compound & system & functional & remark & result \\
\hline
β-Si3N4(0001) with 6.0 NH2 and 6.0 NH per nm² & reaction N-H* + TiCp(NMe2)3 → N-Ti(C5H5)(NMe2)2* + HNMe2 (first ligand exchange), 1.50 nm² cell & rev-vdW-DF2//r2SCAN+rVV10 & r2SCAN+rVV10 missed its lab check on barriers & activation barrier (from the adsorbed state) 1.51 eV; transition-state energy (relative to the separated reactants) 0.81 eV; reverse barrier (from the adsorbed products) 0.02 eV \\
α-cristobalite SiO$_2$(101) with 4.9 × 10¹⁴ F atoms per cm² & ligand transfer F* + CH3COOH → CH3COO* + HF, which hands CH3COO to a top Si atom (originally bonded to 3 O and 1 F), in-plane supercell area: 1.63 nm2 & HSE06-D3(BJ)//r2SCAN+rVV10 & r2SCAN+rVV10 missed its lab check on barriers & activation barrier (from the adsorbed state) 0.98 eV; transition-state energy (relative to the separated reactants) 0.50 eV; reverse barrier (from the adsorbed products) 0.52 eV; overall barrier (largest rise from any state to a later one, desorption included) 0.98 eV \\
Ge(100)-(2×1) passivated with one Cl per dimer atom (two per dimer) & etch step Br(g) → Br (on the site's own Ge), with none of the surface's bonds parted (the first reaction of Br• near the Ge-Ge dimer bond of (*Ge)2(*GeCl)GeCl), in-plane supercell area: 1.28 nm2 & r2SCAN+rVV10 & this method missed its lab check on barriers; a barrierless path may exist; another bond may react more easily; its electronic state is in doubt; semilocal DFT tends to lower or remove radicals' barriers; the etchant has already bound at the start; the saddle may be that of another motion & activation barrier (from the start of the path) 0.13 eV \\
Si(100)(2×1) with two I atoms per dimer (one on each Si) & etch step (*Si)2(*SiI)SiI + Cl2(g) → (*Si)2SiICl + *SiICl (Cl2 breaking the Si-Si dimer bond), lateral cell size: 1.18 nm² & HSE06-D3(BJ)//r2SCAN+rVV10 & r2SCAN+rVV10 missed its lab check on barriers; a lower path may exist; includes the strain of a crowded layer; its electronic state is in doubt; the saddle may be that of another motion & activation barrier (from the adsorbed state) 1.72 eV; transition-state energy (relative to the separated reactants) 1.49 eV; reverse barrier 1.43 eV; overall barrier (largest rise from any state to a later one) 1.72 eV \\
chlorinated α-Al2O3(0001), with 5.1 terminal Cl and 5.1 bridging OH per nm² & reaction O-H* + SiH2Cl2 → O-SiH2Cl* + HCl (first ligand exchange), 1.37 nm² cell & HSE06-D3(BJ)//r2SCAN+rVV10 & r2SCAN+rVV10 missed its lab check on barriers & activation barrier (from the adsorbed state) 2.03 eV; transition-state energy (relative to the separated reactants) 1.69 eV; reverse barrier (from an intermediate) 0.43 eV; overall barrier (largest rise from any state to a later one, desorption included) 2.03 eV \\